Calculated properties

Calculations on Y3GaN2 (P63/mmc) with r2SCAN yield a mean atoms-in-molecules (AIM) basin volume for Y of 14.6 Å³, a mean atoms-in-molecules (AIM) basin volume for Ga of 31.5 Å³ and a mean atoms-in-molecules (AIM) basin volume for N of 16.4 Å³.